Simulation summary

SrSnSeS (Cm) by AM05 -> harmonic mean of the directional hole effective masses 0.171 m0
Y6LaSbO12 (R-3) by TM -> harmonic mean of the directional hole effective masses 1.863 m0
Ca₃S₅O (Imm2) by HISS -> harmonic mean of the directional hole effective masses 2.603 m0, highest Γ-point phonon frequency of the simulation cell 753.3 cm⁻¹
WMoS₃Te (Cm) by r2SCAN+D3(BJ) -> harmonic mean of the directional hole effective masses 0.960 m0
A-type La₂O₃ by MS-PBEl (remark: doubtful) -> harmonic mean of the directional hole effective masses 1.849 m0
BeCd2SeTe2 (I-4m2) by DFT (r2SCAN) -> harmonic mean of the directional hole effective masses 0.273 m0
YSiTe3 (P-31m) by optB88-vdW -> harmonic mean of the directional hole effective masses 0.349 m0
NaRhS2 (P-3m1) by DFT-LDA -> harmonic mean of the directional hole effective masses 1.288 m0
Ag₂BiSbF₈ (I4/mmm) by DFT (r2SCAN) (remark: doubtful) -> harmonic mean of the directional hole effective masses 5.852 m0
YLuH₂O₂S₂ (Pm) by DFT (r2SCAN) -> harmonic mean of the directional hole effective masses 1.004 m0, G_VRH 36.02 GPa, Young's modulus (Voigt–Reuss–Hill average) 93.59 GPa, energy relative to the composition-weighted average of YHOS and LuHOS in their P21/m forms 1.444 meV/atom, Poisson's ratio ν_H in the Hill approximation 0.299, polycrystalline longitudinal sound velocity 5.019 km s⁻¹
Na₂Sc₂Ti₃SnO₁₂ (R3) by DFT (r2SCAN) (remark: doubtful) -> harmonic mean of the directional hole effective masses 4.257 m0
SnC5Si2 (I-4) by DFT (PBEsol) -> harmonic mean of the directional hole effective masses 0.442 m0, G_VRH 172.2 GPa, Young's modulus (Voigt–Reuss–Hill average) 411.2 GPa, elastic tensor component C11 386.0 GPa, elastic tensor component C12 136.1 GPa, elastic tensor component C13 144.0 GPa
hafnium zirconium selenide (Hf₃ZrSe₈) (P1) by DFT (r2SCAN) -> harmonic mean of the directional hole effective masses 0.297 m0, energy relative to the composition-weighted average of ZrSe₂ and HfSe₂ in their Pca21 forms 0.005 meV/atom
HgTeCl (P1̄), 2D sheet, 1 monolayer by DFT-LDA -> harmonic mean of the directional hole effective masses 0.271 m0
Ba2SiSe2S3 (Cm) by DFT (r2SCAN) -> harmonic mean of the directional hole effective masses 1.150 m0
MgGaAlSe₂TeS (P1) by DFT (PBEsol) (remark: doubtful) -> harmonic mean of the directional hole effective masses 1.036 m0